Calculated properties

ScRhAg2 (#139) | r2SCAN meta-GGA | average DOS within approximately ±0.2 eV of the Fermi level: 0.356 states/eV per atom | mean Fermi velocity ⟨v_F⟩: 5.398 10⁵ m/s | isotropically averaged Drude plasma energy: 4.364 eV | unscreened plasma energy in the basal plane: 3.913 eV | intraband plasma frequency ω_p (E ∥ c): 5.150 eV | orientation-averaged ρλ product: 15.74 10⁻¹⁶ Ω m²
AlB4N3P2 (#160), biaxial ε_∥ = -2%, (0001) plane | r2SCAN meta-GGA | calculated lowest direct bandgap: 1.438 eV
Ni5Sn (#65) | r²SCAN+SOC | net magnetization: 0.32 μB per atom
Mg2Zn4Se4STe (#1) | WC (remark: doubtful: it includes the strain energy of another functional's geometry) | E_form: -0.83 eV per atom